first intermediate in the aqueous cleavage of the Hf-O bond of Hf(OSiH3)2(OH)-OSiH3 (a cluster model of a silicate of Hf) by HF2⁻, 3 further explicit waters, etchant at 1 mol/L, a path on which the metal first binds the new group; at this point: with the bond whole and a new group other than water on the metal / B3LYP-D4/C-PCM / Hf-O bond distance (bond to the leaving group) 2.075 angstrom / Hf–F distance to the incoming group 2.020 angstrom / entering group–reaction centre–leaving group bond angle 167 degrees